{"compound": "FeCdOTe", "space_group": "No. 65", "method": "r2SCAN", "density of electronic states g(E) within roughly 0.4 eV on either side of the Fermi level [states/eV per atom]": 0.392, "largest atomic spin magnetic moment [Bohr magnetons]": 3.109}
{"compound": "In₆N₅P", "space_group": "No. 156", "method": "PBE+D3(BJ)", "density of electronic states g(E) within roughly 0.4 eV on either side of the Fermi level [states/eV per atom]": 0.070}
{"compound": "Cr₄NiMgO₈", "space_group": "No. 216", "method": "PBEsol", "remark": "doubtful", "density of electronic states g(E) within roughly 0.4 eV on either side of the Fermi level [states/eV per atom]": 0.358, "degree of spin polarisation around E_F [%]": 97.81, "largest atomic spin magnetic moment [Bohr magnetons]": 2.726}
{"compound": "Mo₇VN₈", "space_group": "No. 156", "method": "WC", "density of electronic states g(E) within roughly 0.4 eV on either side of the Fermi level [states/eV per atom]": 0.441}